Simulation summary

| Compound | Space group | System | Functional | Distance between the film's outermost nuclei other than H [Å] | Shortest distance between two atoms other than H [Å] |
|---|---|---|---|---|---|
| SiGe | C2 | (100) surface, 3.5 Å film, hydrogen-capped | hybrid DFT (HSE06) | 2.809 | 2.327 |
| SiSn | Pmna | (100) surface plane, 6.3 Å film, hydrogen-capped | DFT (r2SCAN) | 4.460 | 2.360 |
| Ge3Si2 | I41/amd | (001) surface, 13.9 Å film, hydrogen-capped | hybrid DFT (HSE06) | 12.52 | 2.372 |
| Ge5Si | P-62m | (10-10) surface plane, 11.9 Å film, hydrogen-capped | hybrid DFT (HSE06) | 9.870 | 2.374 |
| SnGe4C | I-4m2 | (100) surface plane, 3.8 Å film, hydrogen-capped | DFT (r2SCAN) | 2.900 | 1.969 |
| Sn2SiGe3 | I-4m2 | (100) surface plane, 4.2 Å film, hydrogen-capped | DFT (r2SCAN) | 2.313 | 2.373 |
| Si | C2/m | (110) surface plane, 10.8 Å film, hydrogen-capped | hybrid DFT (HSE06) | 10.35 | 2.331 |
| Si2GeSn | P2/m | (100) surface plane, 13.3 Å film, hydrogen-capped | DFT (r2SCAN) | 11.06 | 2.362 |